Computed values

1. removal of one fluorine atom from an isolated RuHF molecule to leave RuH: PBE0-D3(BJ)//ωB97X-D3(BJ) (remark: not checked against measurements; a ground state's spin is unsure) bond dissociation energy (BDE) at 0 K 4.30 eV
2. gas-phase dissociation MoOCl(OEt) → MoO(OEt) + Cl: PBE0-D3(BJ)//ωB97X-D3(BJ) (remark: not checked against measurements) bond dissociation energy (BDE) at 0 K 4.31 eV
3. removal of one iodine atom from an isolated TaCl2I molecule to leave TaCl2: CCSD(T)//ωB97X-D3(BJ) (remark: not checked against measurements; a ground state's spin is unsure) bond dissociation energy (BDE) at 0 K 3.23 eV
4. removal of one bromine atom from an isolated FeBr(CO)4 molecule to leave Fe(CO)4: ωB97M-V//ωB97X-D3(BJ) (remark: not checked against measurements; a ground state's spin is unsure) bond dissociation energy (BDE) at 0 K 2.69 eV
5. the gas-phase dissociation AlMe2(OiPr) → AlMe2 + OiPr: ωB97M-V//ωB97X-D3(BJ) (remark: not checked against measurements) bond dissociation energy (BDE) at 0 K 5.13 eV
6. gas-phase dissociation MoCp(OH) → MoCp + OH: CCSD(T)//ωB97X-D3(BJ) (remark: not checked against measurements; some of this molecule's thresholds have a large triples correction) bond dissociation energy (BDE) at 0 K 5.48 eV
7. the gas-phase dissociation TiF4(SMe2) → TiF3(SMe2) + F: B2GP-PLYP-D3(BJ)//ωB97X-D3(BJ) (remark: not checked against measurements) bond dissociation energy (BDE) at 0 K 5.42 eV
8. gas-phase dissociation AlH(NHMe) → AlH + NHMe: PBE0-D3(BJ)//ωB97X-D3(BJ) (remark: not checked against measurements) bond dissociation energy (BDE) at 0 K 2.79 eV
9. gas-phase dissociation AlH2(OEt) → AlH(OEt) + H: r²SCAN-D4//ωB97X-D3(BJ) (remark: not checked against measurements) bond dissociation energy (BDE) at 0 K 3.40 eV
10. gas-phase dissociation InMe(Me-amd) → In(Me-amd) + CH3, Me-amd: N,N'-dimethylacetamidinato: B2GP-PLYP-D3(BJ)//ωB97X-D3(BJ) (remark: not checked against measurements) bond dissociation energy (BDE) at 0 K 0.80 eV
11. the gas-phase dissociation AlMe2(dmae) → AlMe2 + dmae, dmae: 2-dimethylaminoethoxo: ωB97M-V//ωB97X-D3(BJ) (remark: not checked against measurements) bond dissociation energy (BDE) at 0 K 5.95 eV
12. removal of one chlorine atom from an isolated Si3Cl8 molecule to leave SiCl3SiClSiCl3, parent molecule: octachlorotrisilane: B2GP-PLYP-D3(BJ)//ωB97X-D3(BJ) (remark: not checked against measurements) bond dissociation energy (BDE) at 0 K 4.42 eV
13. gas-phase dissociation NHEt → C2H5 + NH, parent molecule: ethylaminyl radical: B2GP-PLYP-D3(BJ)//ωB97X-D3(BJ) (remark: not checked against measurements) bond dissociation energy (BDE) at 0 K 3.25 eV
14. gas-phase dissociation GaBr3(OMe2) → GaBr2(OMe2) + Br: ωB97M-V//ωB97X-D3(BJ) (remark: not checked against measurements) bond dissociation energy (BDE) at 0 K 3.69 eV
15. the gas-phase dissociation CuI → Cu + I: B2GP-PLYP-D3(BJ)//ωB97X-D3(BJ) (remark: not checked against measurements; includes a large, rough spin-orbit shift) bond dissociation energy (BDE) at 0 K 2.76 eV
16. the gas-phase dissociation CF2ClI → CF2I + Cl: PBE0-D3(BJ)//ωB97X-D3(BJ) (remark: not checked against measurements) bond dissociation energy (BDE) at 0 K 3.29 eV
17. the gas-phase dissociation Si(CH2tBu)F3 → SiF3 + CH2tBu: PBE0-D3(BJ)//ωB97X-D3(BJ) (remark: not checked against measurements) bond dissociation energy (BDE) at 0 K 4.07 eV
18. removal of one hydrogen atom from an isolated RuH(CO) molecule to leave Ru(CO): CCSD(T)//ωB97X-D3(BJ) (remark: not checked against measurements) bond dissociation energy (BDE) at 0 K 2.87 eV
19. Pd(CO)2 → Pd(CO) + CO (gas phase): ωB97M-V//ωB97X-D3(BJ) (remark: not checked against measurements) bond dissociation energy (BDE) at 0 K 1.26 eV
20. removal of one hydrogen atom from an isolated GeH3(NH2) molecule to leave GeH2(NH2): B2GP-PLYP-D3(BJ)//ωB97X-D3(BJ) (remark: not checked against measurements) bond dissociation energy (BDE) at 0 K 3.37 eV
21. the gas-phase dissociation SiHBr2I → SiBr2I + H: r²SCAN-D4//ωB97X-D3(BJ) (remark: not checked against measurements) bond dissociation energy (BDE) at 0 K 3.44 eV
22. removal of one fluorine atom from an isolated CHF2CHF molecule to leave CHF2CH, parent molecule: 1,2,2-trifluoroethyl radical: PBE0-D3(BJ)//ωB97X-D3(BJ) (remark: not checked against measurements) bond dissociation energy (BDE) at 0 K 5.15 eV
23. gas-phase dissociation WOF4(NHMe2) → WOF4 + HNMe2: r²SCAN-D4//ωB97X-D3(BJ) (remark: not checked against measurements) bond dissociation energy (BDE) at 0 K 1.20 eV
24. removal of one hydrogen atom from an isolated SiH(NH2)3 molecule to leave Si(NH2)3: B2GP-PLYP-D3(BJ)//ωB97X-D3(BJ) (remark: not checked against measurements) bond dissociation energy (BDE) at 0 K 3.97 eV
25. removal of one oxygen atom from an isolated OCH2CF3 molecule to leave CF3CH2, parent molecule: 2,2,2-trifluoroethoxyl radical: B2GP-PLYP-D3(BJ)//ωB97X-D3(BJ) (remark: not checked against measurements) bond dissociation energy (BDE) at 0 K 3.76 eV
26. the gas-phase dissociation RhCp → Rh + Cp: B2GP-PLYP-D3(BJ)//ωB97X-D3(BJ) (remark: not checked against measurements; a ground state's spin is unsure; an atom's spin-orbit lowering may be too small) bond dissociation energy (BDE) at 0 K 3.23 eV
27. reaction S2Cl2(g) → 2 SCl(g), parent molecule: disulfur dichloride: PBE0-D3(BJ)//ωB97X-D3(BJ) (remark: not checked against measurements) bond dissociation energy (BDE) at 0 K 2.68 eV
28. removal of one oxygen atom from an isolated OsO2 molecule to leave OsO: PBE0-D3(BJ)//ωB97X-D3(BJ) (remark: not checked against measurements; a ground state's spin is unsure; lacks the spin-orbit correction) bond dissociation energy (BDE) at 0 K 6.45 eV
29. Cr(CO)2 → Cr(CO) + CO (gas phase): CCSD(T)//ωB97X-D3(BJ) (remark: not checked against measurements) bond dissociation energy (BDE) at 0 K 0.57 eV
30. LaCl3(AsH3) → LaCl3 + AsH3 (gas phase): r²SCAN-D4//ωB97X-D3(BJ) (remark: not checked against measurements) bond dissociation energy (BDE) at 0 K 0.54 eV
31. MgF(NH2) → MgF + NH2 (gas phase): r²SCAN-D4//ωB97X-D3(BJ) (remark: not checked against measurements) bond dissociation energy (BDE) at 0 K 3.29 eV
32. gas-phase dissociation V(O)Me → VMe + O: r²SCAN-D4//ωB97X-D3(BJ) (remark: not checked against measurements) bond dissociation energy (BDE) at 0 K 6.58 eV